{"formula": "TiO2", "sg": "Fd-3m", "xc": "PBEsol", "density [g/cm³]": 1.826, "mean distance to the nearest neighbour [Å]": 1.806, "lattice constant a [Å]": 8.344, "mean distance from the Ti site to its 4 nearest neighbours [Å]": 1.806, "experiment": "TiO2 (tetragonal): density 4.24 g/cm³ (X-ray)"}
{"formula": "In₂GaAlS₅O", "sg": "#8", "case": "-3.6% uniaxial strain along [010], other dimensions held", "xc": "optB88-vdW", "remark": "doubtful", "hole mass (harmonic mean over directions) [m_e]": 0.621}
{"formula": "Fe3Pt2Ni5", "sg": "C2/m", "case": "+1.5% biaxial strain in the (001) plane", "xc": "EAM (force field)", "volume [Å³/atom]": 12}
{"formula": "NbS₂ (niobium disulfide)", "case": "free-standing 2D crystal", "xc": "GFN1-xTB (tight binding)", "density of states within about 0.2 eV of the Fermi level [states/eV per atom]": 1.476, "mean in-plane Young's modulus of the sheet [N/m]": 48.35}